Simulation summary

1. RuB3 [P-3], no spin: r2SCAN meta-GGA atomic volume 8.7 Å3/atom
2. MgAlSiN3 [Cc]: HSE06 hybrid DFT magnetic moment 0.00 μB per atom
3. InGa2AlO6 [No. 2]: r2SCAN meta-GGA formation energy per atom -2.32 eV/atom
4. La5PbSi2O [No. 140]: r2SCAN meta-GGA formation energy per atom -1.34 eV/atom
5. spinel CdCr2S4, (311)-oriented surface: r2SCAN meta-GGA (remark: may be polar) γ_surf 0.88 J/m^2
6. Al2B [P2/m]: r2SCAN meta-GGA calculated band gap 0.00 eV
7. Y5B2 [No. 25]: r2SCAN meta-GGA formation energy per atom -0.22 eV/atom
8. Al3BC3 [No. 194]: HSE06 hybrid DFT calculated smallest direct gap 3.23 eV
9. Ni3PdSb3 [No. 166]: a learned potential, harmonic, on a structure that the potential relaxed and DFT didn't minimum optical mode frequency at Γ from a machine-learning force field (MLFF, imaginary modes negative) 45 cm-1, highest Γ-point phonon frequency without LO-TO splitting (machine-learning potential) 283 cm-1, lowest phonon frequency at cell-doubling wavevectors from a machine-learning potential (negative if imaginary) 24 cm-1, largest imaginary phonon frequency from a machine-learning potential (given as negative, 0 if none) 0 cm-1, phonon ω_max (MLIP) 289 cm-1, average vibrational frequency calculated with a machine-learned force field 150 cm-1
10. Cu2HgBeO5 [P21/m]: r2SCAN+rVV10 mass density 6.95 g cm⁻³, E_hull (compound itself excluded from the hull) 204 meV atom⁻¹, cohesive energy Ec 3.96 eV/atom
11. Ca3Zn2O5 [No. 55]: r2SCAN meta-GGA atomic volume 13.2 Å3/atom
12. In2SiTe5 [No. 20]: r2SCAN+rVV10 formation energy per atom -0.28 eV/atom
13. RePdP2 [No. 26]: r2SCAN+rVV10 formation energy per atom -0.32 eV/atom
14. Nb4Ge3 [No. 15]: r2SCAN meta-GGA mass density 8.37 g cm⁻³, E_hull (compound itself excluded from the hull) 25 meV atom⁻¹, cohesive energy Ec 5.83 eV/atom, D(EF) 0.57 per eV per atom
15. AlGe3N5 [P63/mmc]: r2SCAN meta-GGA formation energy per atom -0.29 eV/atom
16. Mn2Ni5Ga [I4/mmm]: r2SCAN meta-GGA calculated band gap 0.00 eV
17. ZnInGaS4 [No. 82]: r2SCAN+rVV10 magnetic moment 0.00 μB per atom
18. orthorhombic La2CuO4: r2SCAN+U magnetic moment 0.00 μB per atom
19. Ta3O4N [No. 176]: r2SCAN meta-GGA mass density 10.86 g cm⁻³, E_hull (compound itself excluded from the hull) 47 meV atom⁻¹, cohesive energy Ec 7.48 eV/atom, D(EF) 0.01 per eV per atom
20. La2SnO4 [No. 14]: r2SCAN+rVV10 calculated smallest direct gap 2.49 eV
21. Cr2SiOSe4 [No. 4]: r2SCAN+rVV10 (remark: the magnetic order is undecided) largest local moment 2.95 μB, spontaneous magnetization 0.39 T, energy of the lowest non-ferromagnetic order relative to the ferromagnetic state 0.0 meV per magnetic atom
22. FeTaO4 [No. 109]: r2SCAN+U maximum altermagnetic spin splitting 0.60 eV, average AM spin splitting 0.107 eV, energy by which the lowest altermagnetic ordering is favored over its best non-AM competitor 13.2 meV per magnetic atom
23. Zn3InAlN4 [No. 7]: r2SCAN meta-GGA formation energy per atom -0.35 eV/atom
24. Ni3Tl2S2 [No. 166]: r2SCAN meta-GGA atomic volume 17.2 Å3/atom
25. Cu4In2GaAlS8 [P-4], light: 638, lifetime: 1, gap: HSE06, bands: semilocal: AMSET (on r2SCAN's bands) electron mobility μn in the solar cell 500.0 cm² V⁻¹ s⁻¹, hole mobility (μh) of the cell's absorber 21.9 cm² V⁻¹ s⁻¹
26. Co2Pd [No. 164]: r2SCAN meta-GGA modulus of rigidity (G) 87 GPa, modulus of elasticity in tension 228 GPa
27. AlTiS3 [No. 12]: r2SCAN+rVV10 largest local moment 0.86 μB, spontaneous magnetization 0.00 T, energy of the lowest non-ferromagnetic order relative to the ferromagnetic state -27 meV per magnetic atom
28. RuNF2 [No. 15]: r2SCAN+rVV10 formation energy per atom -1.31 eV/atom
29. MgMn7 [Im-3m]: r2SCAN meta-GGA atomic volume 15.6 Å3/atom
30. TiRuTeO7 [No. 31]: r2SCAN+rVV10 magnetic moment 0.00 μB per atom
31. Cr2SnTe5 [No. 11]: r2SCAN+rVV10 atomic volume 27.4 Å3/atom
32. Co8Ga [No. 139]: r2SCAN meta-GGA modulus of rigidity (G) 90 GPa, modulus of elasticity in tension 234 GPa